Within hybrid DFT (HSE06), an O vacancy near an interface of the HfO2/SiO2/Si(001) stack (1.8 Å into amorphous HfO2 from interface 3 (the second SiO2/HfO2 interface), site bonded to 3 Hf) (remark: one site in one model; this method missed its lab check) is found to have a Fermi-contact term A_iso for Hf-177, atom of highest spin density, q = +1 of 232.0 MHz.

near-interfacial V_O in an amorphous HfO2/In2O3 bilayer, both layers amorphous (distance to interface 1 = 5.4 Å, in a-HfO2, Hf coordination number 2) was studied in hybrid DFT (HSE06) (remark: one site in one model; this method missed its lab check), where its Fermi-contact term A_iso for Hf-177, atom of highest spin density, q = +1 equals 749.0 MHz.